Computed values

1. amorphous SiO2 with 4.1 OH per nm², reaction O-[C4H12NSi]* + HfI4 → O-HfI3* + [C4H12NSi]I at a full inhibitor layer of bis(dimethylamino)dimethylsilane (bound by SiMe2(NMe2)2 + H* → SiC4H12N* + C2H7N; 2.1 per nm²), 1.45 nm² cell: r²SCAN+rVV10 (remark: not checked against measurements; one patch of a glass that a learned potential made; the slab has a lower form) saddle-point energy relative to the isolated reactants 1.05 eV, Ea from the adsorbed state 1.70 eV, reaction energy from the separated reactants to the adsorbed products 0.62 eV, reaction energy between isolated reactants and isolated products 0.15 eV